Computed values

A (11-20) thin film of Mn2FeCo (ca. 7 Å thick) was studied in DFT (LDA) (remark: doubtful), where its net magnetic moment μ equals 0.9 μB per atom.
Within DFT-PBEsol, CrCoNiPt (Pmmm, orthorhombic) (remark: doubtful) is found to have a net magnetic moment μ of 0.3 μB per atom.
Within rVV10, a (0001) film of Ru2IrO6 (about 8 Å thick ({111} on the underlying cubic axes), with Se for the outermost O) is found to have a net magnetic moment μ of 0.3 μB per atom.
Mn3Sn2 (R-3m) was studied in DFT-PBEsol (remark: not the ground state), where its net magnetic moment μ equals 0.8 μB per atom.
PuOs2Si2 (I4/mmm, tetragonal) was studied in DFT-HSE06, where its net magnetic moment μ equals 1.0 μB per atom.
The (001) surface of CoNi2 (C2/c) (12.0 Å film) was studied in DFT-PBEsol, where its net magnetic moment μ equals 1.0 μB per atom.
the LaMnTiGe2(1 0 0) surface (I-4m2, tetragonal) (slab thickness = 4.1 Å) was studied in DFT-PBEsol (remark: doubtful), where its net magnetic moment μ equals 0.2 μB per atom.
Within mBEEF, FeCr2Se4 (C2/m, monoclinic) is found to have a net magnetic moment μ of 1.1 μB per atom.